[PBEsol on HSE06 geometries] BN [F-43m], C on B's site next to C on B's site, charge -1, spin 1/2, about C1 symmetry, nucleus: B with 4 N at 1.53 to 1.56 Å, 2.5 Å from the atom with the most spin (remark: this charge is never the stable one; the sign means little, as η is near 1): e²qQ/h for ¹¹B = 0.35 MHz
[r2SCAN on HSE06 geometries] 3C-SiC [F-43m], Al on Si's site next to B on C's site, 3C polytype, charge -1, spin 1/2, about C3v symmetry, nucleus: B with 3 Si at 1.91 Å and 1 Al at 2.13 Å, part of the defect and with the most spin: e²qQ/h for ¹¹B = 2.26 MHz, atomic spin population (Voronoi partitioning) = 0.469 electrons
[r2SCAN on HSE06 geometries] HfSiO4 [I41/amd], defect pair of a boron dopant on a silicon site and an yttrium dopant on a hafnium site, charge -1, spin 1/2, about Cs symmetry, nucleus: B with 4 O at 1.46 to 1.49 Å, part of the defect, 1.48 Å from the atom with the most spin: e²qQ/h for ¹¹B = 0.77 MHz, atomic spin population (Voronoi partitioning) = -0.014 electrons